formula	space group	system	theory	calculated E_gap [eV]
ordered Na0.5Li0.5Ta0.5Nb0.5O3	#146	uniaxially strained by +1.2% along [0001]	HSE06@PBE	6.20
Sn2SeTe	R-3m	at 6 GPa	DFT (LDA)	0.00
In2B2P3As	Pm	-	DFT-PBE	0.00
CdMgO3Zn	#156	-	HSE06@PBE	1.95